Calculated properties

[PBE] Li2AgPb (110) surface (space group F-43m, #216), 9.4 Å thick layer: calculated band gap E_g = 0.00 eV